Computed values

With transition-state theory on rev-vdW-DF2//r2SCAN+rVV10, we obtain for the reaction O-H* + SiMe2(NMe2)2 → O-SiMe(NMe2)2* + CH4 (first ligand exchange) on α-cristobalite SiO2(101) surface with a single-silanol density of 4.9 nm⁻² (1.63 nm² cell) (remark: r2SCAN+rVV10 missed its lab check on barriers) a log10 of the rate constant of crossing the barrier in s⁻¹ (from the adsorbed state, 100 °C) of -12.8, a log10 of the rate constant of crossing the barrier in s⁻¹ (from the adsorbed state, 200 °C) of -7.3, a log10 of the rate constant of crossing the barrier in s⁻¹ (from the adsorbed state, 300 °C) of -3.7 and a log10 of the rate constant of crossing the barrier in s⁻¹ (from the adsorbed state, 400 °C) of -1.2.
Calculations on the reaction O-H* + GaMe3 → O-GaMe2* + CH4 (first ligand exchange) on Si(100)-(2×1):OH,H with one OH and one H per dimer and the OH groups aligned along one side of the row (1.18 nm² cell) with transition-state theory on r2SCAN+rVV10 (remark: this method missed its lab check on barriers) yield a log10 of the rate constant of crossing the barrier in s⁻¹ (from the adsorbed state, 300 °C) of 6.2 and a log10 of the rate constant of crossing the barrier in s⁻¹ (from the adsorbed state, 400 °C) of 7.2.